Simulation summary

Calculations on Zn2SnSiO6 (R3, no. 146) with rigid-ion Morse (force field) (remark: without LO-TO splitting) yield a top zone-centre optical mode of 835 cm-1. Calculations on YGaO3 (C2/m) with SevenNet-l3i5 (machine-learned potential) yield an E_f of -2.57 eV/atom. With DFT (r2SCAN), we obtain for Ni2PdIn3 (Cmmm, no. 65) an E_f of -0.32 eV/atom. Calculations on a sheet of AuBr (+1% biaxial strain in its plane) with DFT (PBE) yield a conduction band minimum below the vacuum level of 3.28 eV. Calculations on HfTiO4 (Pc, no. 7) with DFT (PBEsol) yield a computed energy band gap of 2.93 eV. When HfTiO4 (orthorhombic, Pbcn) is measured, the optical gap is 3.42 eV (film, annealed, indirect allowed transition, XPS Hf:Ti 0.38:0.62, optical absorption). With DFT (PBEsol), we obtain for InAlN2 (P3m1, no. 156) a me* of 0.15 m₀. Calculations on SbNbO4 (Cmmm, no. 65) with DFT (PBE) (remark: doubtful: it includes the strain energy of another functional's geometry) yield an E_f of -1.93 eV/atom. Calculations on Ba2ScRuO6 (Fm-3m, no. 225) with DFT (PBEsol) yield a volume per atom of 13.3 Å³ per atom. Calculations on β-Si3N4 (-0.75% biaxial strain in the (0001) plane) with HSE06@PBE yield a computed direct gap Eg,dir of 5.904 eV. When unstrained Si3N4 (γ, spinel, Fd-3m) is measured, the band gap is 5.05 eV. With DFT (PBEsol), we obtain for K2TaNbO6 (P4/mmm, no. 123) (+2.4% shear strain between [100] and [001]) an avg. NN distance rNN of 2.150 Å, a shortest center-to-vertex distance in the Ta coordination polyhedron of 1.994 Å and a longest Ta–X distance (X = first-shell neighbor) of 1.997 Å. With DFT (r2SCAN), we obtain for TiSiO4 (Pmc2_1, no. 26) (remark: doubtful) a mh* (harmonic average over directions) of 1.661 m₀. With DFT (PBE), we obtain for CaAl2 (Fd-3m, no. 227) (on the lattice of CaIr2) a DOS within ~0.2 eV of EF of 0.444 states/eV per atom.